Computed values

Within HSE06 hybrid DFT, Cs4Au2BiP in Amm2 is found to have a calculated smallest valence-to-conduction band separation at the same k-point of 1.71 eV, a calculated fundamental gap including spin–orbit effects of 1.38 eV and a calculated minimum direct band gap with spin-orbit coupling of 1.57 eV.
SrNiPdSb2 in P4/nmm was studied in r2SCAN meta-GGA, where its average atomic basin volume of strontium from Bader analysis equals 19.2 Å3, its average atomic basin volume of nickel from Bader analysis equals 16.5 Å3, its average atomic basin volume of palladium from Bader analysis equals 22.8 Å3 and its average atomic basin volume of antimony from Bader analysis equals 26.3 Å3.
Mg3Ru2Ga3 in P-62m was studied in r2SCAN meta-GGA, where its optical absorption per unit volume of a small spherical particle in water between 400 and 700 nm equals 18 μm²/μm³ and its optical absorption per unit volume of a small spherical particle in water between 700 and 1350 nm equals 5.7 μm²/μm³.
Within r2SCAN+rVV10, Ba2SrPt4Sb3 in P-4m2 is found to have an unscreened free-electron (Drude) plasma energy of 3.26 eV, a smallest eigenvalue of the unscreened plasma frequency tensor of 2.82 eV, an energy of the lowest plasmon mode of 12.29 eV, a solar absorptance of an opaque sample of 53 %, a luminous transmittance of a 10 nm thick film of 36 % and a spectral width of the indefinite-permittivity range of 0.00 eV.
Within r2SCAN shifted to the HSE06 gap, Cs2GaH3P4O14 in P21/c is found to have a direct absorption onset at α = 1 μm⁻¹ of 7.83 eV, a calculated optical absorption onset relative to Eg of 0.74 eV, a direct absorption onset at α = 10 μm⁻¹ of 8.79 eV, a direct contribution to the absorption coefficient at 589 nm of 0.00 per μm and an ideal solar cell efficiency for a 0.5 μm thick absorber with direct absorption only of 0.0 %.
Within r2SCAN meta-GGA, Zr2Ir2Ga in C2/c is found to have a (ρλ)_max (worst transport axis) of 26.1 ×10⁻¹⁶ Ω m².
Ge2TeSe in Pmc21 was studied in GW (G0W0 from r2SCAN), where its calculated Eg equals 0.39 eV.
PN4H8Cl in Pbcn was studied in r2SCAN+rVV10, where its pressure coefficient of the band gap dE_g/dP equals 186 meV/GPa, its calculated V(dE_g/dV) equals -2.49 eV, its calculated V(∂Eg^dir/∂V) equals -2.49 eV and its bulk modulus equals 13.4 GPa.
Within r2SCAN meta-GGA, Y2BiWO8 in Cmmm is found to have a W–O nearest-neighbor distance of 1.91 Å, a Bi–O nearest-neighbor distance of 2.12 Å and an Y–O nearest-neighbor distance of 2.20 Å.
Within r2SCAN meta-GGA, CsRb3Na8 in P3m1 is found to have a density of states at the Fermi energy of 0.56 per eV per atom.
Within r2SCAN+rVV10, Cs2LaCuCl6 in Fm-3m is found to have an electron density-of-states effective mass of 32 m_e, an effective density of states in the conduction band at room temperature of 4.6e+21 per cm³, an energy separation to the next conduction band of 0.05 eV, a hole eff. mass of 2.7 m_e, a mh* (DOS) of 15 m_e and a VB effective density of states at room temperature of 1.4e+21 per cm³.
Within r2SCAN+rVV10, AgIrTe4 in P2/m is found to have a per-atom electron population of the occupied Te(5p) states of 4.2 and an occupied Te 5p band center relative to the Fermi level of -3.41 eV.
K3BeF5 in I4/mcm was studied in r2SCAN meta-GGA, where its enthalpy of formation equals -3.24 eV/atom.
C18H12CuS12 in P-1 was studied in r2SCAN+rVV10, where its principal component of the electric field gradient at the copper site equals 2.39 ×10²¹ V/m², its Cu-site field-gradient asymmetry parameter equals 0.76, its modulus of the copper nuclear quadrupole coupling e²Qq/h equals 12.7 MHz and its highest Cu NQR frequency equals 6.93 MHz.
Hf4RhIr3 in I4/mmm was studied in r2SCAN meta-GGA, where its (ρλ)_max (worst transport axis) equals 15.1 ×10⁻¹⁶ Ω m².
La2TiRh4Ge3 in P-4m2 was studied in r2SCAN meta-GGA, where its mean atomic volume equals 18.7 Å^3/atom.
Within r2SCAN meta-GGA, La2AlP3 in C2/c is found to have an electron band mass of 0.94 m_e.
Within r2SCAN + SOC, Fr2MnS2 in Ibam is found to have a magnetocrystalline anisotropy K of 0.037 MJ/m³ and a magnetocrystalline anisotropy (MCA) of 0.039 meV per magnetic atom.
CaMo2O4 in Pmmn was studied in r2SCAN+U, where its electron density-of-states effective mass equals 0.92 m_e, its effective density of states in the conduction band at room temperature equals 2.2e+19 per cm³, its CB1–CB2 separation within the CBM spin channel equals 0.26 eV, its hole eff. mass equals 4.7 m_e, its mh* (DOS) equals 7.5 m_e and its VB effective density of states at room temperature equals 5.1e+20 per cm³.
Within r2SCAN meta-GGA, Ta5Nb4In2 in C2/m is found to have an imaginary part of the interband dielectric function at 3 eV of 16 and an imaginary part of the interband dielectric function at 5 eV of 14.
Within r2SCAN meta-GGA, SrNi2Ga3 in Cmcm is found to have an optical absorption per unit volume of a small spherical particle in water between 400 and 700 nm of 17 μm²/μm³ and an optical absorption per unit volume of a small spherical particle in water between 700 and 1350 nm of 7.2 μm²/μm³.
Within r2SCAN meta-GGA, PrBi2O4Cl in P4/mmm is found to have an elastic shear modulus of 33.1 GPa, a Young's modulus of elasticity of 86.1 GPa, a Poisson coefficient of 0.30, a crystal density of 7.72 g/cc, a bulk modulus of 65.4 GPa and a universal anisotropy index A^U of 2.9.
Within r2SCAN+rVV10, CaYbSbI in R3m is found to have a Fermi-level DOS projected onto Ca 3d orbitals (per eV per Ca atom) of 0.010, a Fermi-level DOS projected onto Yb 5d orbitals (per eV per Yb atom) of 0.011, a Fermi-level DOS projected onto Yb 4f orbitals (per eV per Yb atom) of 1.17, a Fermi-level DOS projected onto Sb 5s orbitals (per eV per Sb atom) of 0.00, a Fermi-level DOS projected onto Sb 5p orbitals (per eV per Sb atom) of 0.007 and a Fermi-level DOS projected onto I 5p orbitals (per eV per I atom) of 0.002.
YScCTe in P63mc was studied in r2SCAN meta-GGA, where its avg. Bader charge (Y) equals 1.79 e, its avg. Bader charge (Sc) equals 1.71 e, its avg. Bader charge (C) equals -2.25 e and its avg. Bader charge (Te) equals -1.25 e.